## amorphous InGaZnO4 generated with a cooling rate of 3 K/ps, Zn atom (bonded to 4 O; 3.52 Å from the defect) at interstitial H (charge -1; as H on metal; nearest metals Ga at 1.6 Å, In at 2.1 Å, Zn at 2.6 Å, Zn at 3.2 Å and Zn at 3.3 Å)
r²SCAN results
remark: such values missed their lab check; a learned potential made the glass; usually not the lowest form at this charge; includes a lasting rearrangement of the glass
electric quadrupole interaction constant C_Q(⁶⁷Zn): -22.1 MHz
electric-field-gradient (EFG) asymmetry η: 0.44

## amorphous In-Zn mixed oxide with a molar In-to-Zn ratio of 1:3, Zn atom (bonded to 4 O at 1.97 to 2.03 Å), defect-free quenched configuration #1
r2SCAN with semicore states results
remark: such values missed their lab check; a learned potential made the glass; the sign means little, as η is near 1
electric quadrupole interaction constant C_Q(⁶⁷Zn): 16.3 MHz

## amorphous phase of In-Ga-Zn-O with 1:3:6 cation stoichiometry, Zn atom (bonded to 4 O; 2.36 Å from the defect) at interstitial H (charge +1; as a hydroxyl; nearest metals Zn at 2.4 Å, Ga at 2.4 Å, Ga at 2.5 Å, Ga at 2.5 Å and Zn at 2.6 Å)
LAK on r2SCAN geometries results
remark: such values missed their lab check; a learned potential made the glass; includes a lasting rearrangement of the glass
electric quadrupole interaction constant C_Q(⁶⁷Zn): 18.8 MHz